DFT results

Formula	Space group	System	Method	Remark	Result
Cd5ZnSeTe5	Cm	neutral Cu interstitial, 36-atom cell	r2SCAN meta-GGA	-	computed largest energy gap near the Fermi level 0.776 eV; computed electronic gap between occupied and empty levels 0.000 eV
Ta₃WMo₈	Immm, No. 71	-	r2SCAN+rVV10	doubtful: it includes the strain energy of another functional's geometry	ΔHf -0.14 eV atom⁻¹
LaAgAsF	-	slab cut parallel to the (100) plane, ≈8-Å-thick layer with the outermost F substituted by Br, indices in the ordered crystal's lattice basis	r2SCAN meta-GGA	-	electron affinity χ 4.20 eV
HfFe4Ni	F-43m	-	DFT (PBEsol)	-	mean atomic volume 12.3 Å3/atom
Sr₃BiO₆	R-3, No. 148	antimony-on-bismuth substitution (Sb(Bi)) (site 2 of 2), on 1 of 4 sublattice sites	SG4	-	density of states within about 0.4 eV of the Fermi energy 0.875 states/eV per atom
SnP₂O₆F₂	P-3, No. 147	silicon-on-phosphorus substitution (Si(P)), on 1 of 6 sublattice sites	HSE06+D3(BJ)	-	computed largest energy gap near the Fermi level 5.070 eV; computed electronic gap between occupied and empty levels 1.383 eV; net spin magnetic moment per cell 1 μ_B; maximum site-projected spin moment 0.288 μ_B
NbV₃O₈	Pm, No. 6	neutral oxygen vacancy (Vac(O)) (site 8 of 8), 24-atom cell, μi = μi(pure element)	DFT (PBEsol)	-	formation energy E_f 4.86 eV
BaFe2Se4	I4/m	(101) surface, 12.9 Å film	DFT (PBEsol)	not the ground state; doubtful	density of states within about 0.2 eV of the Fermi energy 0.979 states/eV per atom